Computed values

## tetragonal ordered InP0.5As0.5 (space group P-4m2)
PBEsol results
B0: 60 GPa

## hexagonal NbMoS4 (space group P-6m2)
PBE+D3(BJ) results
calculated electronic band gap: 0.00 eV

## lead(II) iodide, sheet, double layer, interlayer rotation 180°, I–I eclipsed across the interface
HSE03 results
calculated minimum direct band gap: 3.190 eV

## monoclinic Zn4Se2TeS (space group Pm), 1/1 SL
SCAN results
remark: doubtful: it includes the strain energy of another functional's geometry
heat of formation: -0.71 eV/atom

## monoclinic ordered SnTe0.5S1.5 (space group C2)
r2SCAN results
electron effective mass m*: 0.35 m_0

## MgVAsP (space group P-3m1), 4 + 4 superlattice
PBE results
near-Fermi-level density of states (DOS, window half-width ≈ 0.4 eV): 0.431 states/eV per atom
electron spin polarization in an energy window around EF: -16.55 %
maximum local spin moment: 0.846 μ_B

## monoclinic CsRbAu2Te2 (space group P2/m), 2/2 SL
PET-OMat-S (machine-learned potential) results
remark: doubtful: it relaxed to a cell whose proportions differ from the given one's by over 8%
heat of formation: -0.72 eV/atom

## orthorhombic PdPtGe2 (space group Pmc2_1)
r2SCAN results
near-Fermi-level density of states (DOS, window half-width ≈ 0.4 eV): 0.248 states/eV per atom